First-principles data

Crystal; Space group; Case; Functional; Voronoi atomic spin population ρ [electrons]
monoclinic HfO2; P21/c; interstitial F next to interstitial H, charge +1, spin 1/2, about C1 symmetry, nucleus: Hf with 7 O at 2.04 to 2.24 Å, 4.25 Å from the atom with the most spin; r²SCAN on HSE06 geometries; 0.006